compound & symmetry & functional & plasma energy ħω_p [eV] & rms band velocity at the Fermi level [×10⁵ m/s] & λ × ρ0 [×10⁻¹⁶ Ω m²] & lowest Drude plasma frequency [eV] & ωp,max [eV] & resistivity–mean free path product along the best axis [×10⁻¹⁶ Ω m²] \\
\hline
monoclinic V5ZrP3 & P21/m & r²SCAN & 2.14 & 2.42 & 28.6 & 1.36 & 2.73 & 18.8 \\
Pd9PtZn2 & P4/mmm & r²SCAN & 4.47 & 3.04 & 9.60 & 3.36 & 4.94 & 8.27 \\